orthorhombic SrSnO3 [Pnma] | DFT-r2SCAN | elastic constant C44 89.2 GPa | elastic constant C55 81.1 GPa | elastic constant C66 95.9 GPa
BaCrS3 [Pnma] | DFT-r2SCAN | elastic constant C11 80.2 GPa | elastic constant C12 23.1 GPa | elastic constant C13 40.1 GPa | elastic constant C22 80.8 GPa | elastic constant C23 37.4 GPa | elastic constant C33 79.5 GPa
Mg3Ag2Au [P-3m1] | DFT-r2SCAN | elastic constant C11 138 GPa | elastic constant C12 54.7 GPa | elastic constant C13 40.5 GPa | elastic constant C33 154 GPa | elastic constant C44 27.6 GPa | elastic constant C14 -19.4 GPa
CsNa2Li4B7O14 [P-1] | DFT-r2SCAN | elastic constant C44 40.2 GPa | elastic constant C55 39.1 GPa | elastic constant C66 15.2 GPa | elastic constant C14 -0.2 GPa | elastic constant C15 6.9 GPa | elastic constant C16 -0.4 GPa
Sc2Rh2Ga3Ge [Cm] | DFT-r2SCAN | elastic constant C46 2.9 GPa
Mg2Nb2O7 [C2/m] | DFT-r2SCAN | elastic constant C44 23.7 GPa | elastic constant C55 27.9 GPa | elastic constant C66 14.1 GPa | elastic constant C15 17.9 GPa | elastic constant C25 2.8 GPa | elastic constant C35 -4.0 GPa
Tm3Ni6Al2 [Im-3m] | DFT-r2SCAN | elastic constant C11 175 GPa | elastic constant C12 86.5 GPa | elastic constant C44 78.6 GPa
Ba6PS4 [Cmcm] | r2SCAN+rVV10 | elastic constant C44 14.3 GPa | elastic constant C55 19.9 GPa | elastic constant C66 31.3 GPa
ScMgAg [P-62m] | DFT-r2SCAN | elastic constant C11 93.7 GPa | elastic constant C12 52.6 GPa | elastic constant C13 65.1 GPa | elastic constant C33 70.6 GPa | elastic constant C44 42.0 GPa
Ba2SnBiP [P2_1/m] | r2SCAN+rVV10 | elastic constant C46 5.5 GPa
MnPS3 (manganese thiophosphate) [R-3] | r2SCAN+rVV10 | elastic constant C11 111 GPa | elastic constant C12 33.4 GPa | elastic constant C13 7.5 GPa | elastic constant C33 32.1 GPa | elastic constant C44 8.3 GPa | elastic constant C14 -0.2 GPa
Ni2PdSb6 [P-31m] | DFT-r2SCAN | elastic constant C11 162 GPa | elastic constant C12 54.8 GPa | elastic constant C13 68.0 GPa | elastic constant C33 127 GPa | elastic constant C44 71.6 GPa | elastic constant C15 9.3 GPa